| Compound | Space group | Theory | Result |
|---|---|---|---|
| MoZrGe | Pnma, No. 62 | r²SCAN | mean interband ε2 from 800 to 2500 nm 36 |
| CsLi(NH2)2 | P6222 | r²SCAN | mean Bader basin volume (Cs) 35.8 Å³; mean Bader basin volume (Li) 3.2 Å³; mean Bader basin volume (N) 19.0 Å³; mean Bader basin volume (H) 4.7 Å³ |
| ordered TiGa$_{0.2}$Al$_{0.8}$ | P4/mmm, No. 123 | r²SCAN | net moment 0.00 μB per atom |
| CaCuN | P42/mmc | r²SCAN | electron density of states mass 0.32 m_e; effective density of conduction states at 300 K 4.6e+18 per cm³; distance to the next conduction band 0.00 eV; hole mass 1.5 m_e; hole density of states mass 7.4 m_e; effective density of valence states at 300 K 5.1e+20 per cm³ |
| Y2Zn15Ga2 | R-3m | r²SCAN | permittivity at 633 nm (ε1) 2.3; permittivity at 633 nm (ε2) 36 |
| Cd2Fe2O7 | Fd-3m | r2SCAN+U | volume 10.8 Å³ per atom |
| Ca2MgAl | Fm-3m | r²SCAN | nearest neighbours (Ca–Al) 3.30 Å; nearest neighbours (Ca–Mg) 3.30 Å |
| PdRu$_{4}$Hf$_{5}$ | P4/mmm, No. 123 | r²SCAN | volume 17.1 Å³ per atom |
| BiCu$_{2}$O$_{6}$P | Pnma, No. 62 | r2SCAN+U | energy of formation -1.62 eV per atom |
| Fe$_{2}$Zr$_{13}$ | P$\bar{1}$, No. 2 | r²SCAN | largest spin moment within a sphere 1.40 μB |
| Ca$_{2}$C$_{3}$ | Fdd2, No. 43 | r²SCAN | electron density of states mass 1.5 m_e; effective density of conduction states at 300 K 4.6e+19 per cm³; distance to the next conduction band 0.00 eV; hole mass 2.4 m_e; hole density of states mass 7.4 m_e; effective density of valence states at 300 K 5e+20 per cm³ |
| Sr2RhGe | R3m | r2SCAN+rVV10 | unscreened plasma energy of free electrons 4.04 eV; least unscreened plasma energy over polarisations 2.13 eV; lowest plasmon 10.43 eV; plasmonic quality −ε1/ε2 at 633 nm 0.48; sunlight absorbed by an opaque piece 43 %; daylight through a 10 nm film 49 % |
| XeF$_{4}$ | P2$_{1}$/c, No. 14 | r2SCAN+rVV10 | gap slope with pressure -107 meV/GPa; theoretical gap slope with log volume 1.96 eV; theoretical least direct gap slope with log volume 1.12 eV; hydrostatic bulk modulus 18.4 GPa |
| RhCoAsO$_{6}$ | P$\bar{3}$1c, No. 163 | r2SCAN+U | quadrupole coupling size (O) 5.18 MHz; highest NQR line (O) 1.48 MHz |
| YPSe$_{3}$S | P$\bar{1}$, No. 2 | r2SCAN+rVV10 | mean Bader basin volume (Y) 15.2 Å³; mean Bader basin volume (P) 13.4 Å³; mean Bader basin volume (Se) 32.5 Å³; mean Bader basin volume (S) 29.7 Å³ |
| Sn$_{3}$Ba$_{2}$O$_{8}$ | C2/m, No. 12 | r²SCAN | electron mass (along b) 0.32 m_e; electron mass (at 5° from c) 0.39 m_e; electron mass (at 5° from the normal to the bc plane) 0.49 m_e |
| Rh$_{2}$MoB$_{4}$ | Immm, No. 71 | r²SCAN | permittivity at 633 nm (ε1) 4.8; permittivity at 633 nm (ε2) 26 |
| Tl3Zn2NiF9 | P-3m1 | HSE | theoretical least direct gap 4.72 eV; theoretical band gap with spin-orbit coupling 4.66 eV |
| Au14ZnSn | P4/mmm | r²SCAN | resistivity times mean free path along worst axis 12.3 ×10⁻¹⁶ Ω m² |
| ScNi4Si2 | P42/mnm | r²SCAN | colour CIELAB (L*) 79; colour CIELAB (a*) 0.00; colour CIELAB (b*) 9; colour CIELAB (C*) 9 |
| PaLiAsO | P4/nmm, No. 129 | r²SCAN | magnetisation 0.17 T; spin polarisation at Fermi level 91 % |
| NbCsF$_{6}$ | R$\bar{3}$, No. 148 | r²SCAN | shear modulus 7.0 GPa; Young's modulus 18.0 GPa; Poisson ratio 0.29; density 3.89 g/cm³; hydrostatic bulk modulus 14.3 GPa; universal anisotropy index 3.1 |
| Co$_{7}$O$_{12}$As$_{2}$ | Imma, No. 74 | HSE | sizes of the largest moments within atomic spheres (Co) 2.60 μB |
| Cu$_{2}$La$_{2}$GeSi | P$\bar{6}$m2, No. 187 | r²SCAN | electrons per atom (filled shells, La 5d) 2.0; band centre from the Fermi level (filled shells, La 5d) -2.51 eV; electrons per atom (filled shells, La 4f) 0.2; band centre from the Fermi level (filled shells, La 4f) -1.71 eV; electrons per atom (filled shells, Cu 3d) 9.7; band centre from the Fermi level (filled shells, Cu 3d) -3.33 eV |